formula  system  theory  d_Rh-Cl (mean, added atom–substrate bonds) [angstrom]
Cl/Rh(100) (fcc) with one Cl adatom per cell  116 Å² surface cell  r²SCAN  2.52